{"compound": "CrCoSi", "space_group": "Pnma", "method": "r2SCAN", "shear modulus of elasticity [GPa]": 125, "E-modulus [GPa]": 301}
{"compound": "chalcopyrite CuGaS2", "space_group": "I-42d", "method": "r²SCAN+rVV10", "total magnetic moment per atom [μB per atom]": 0.00}
{"compound": "β-Sn", "space_group": "I4_1/amd, #141", "observed": "density = 7.3 g/cm³ (white tin, 293 K), cohesive energy = 3.13 eV per atom", "method": "r2SCAN", "density [g/cm3]": 7.15, "atomisation energy per atom [eV/atom]": 3.13, "DOS at E_F [per eV per atom]": 0.437}
{"compound": "YScCuZn", "space_group": "P4/nmm, #129", "method": "PBEsol", "total magnetic moment per atom [μB per atom]": 0.00}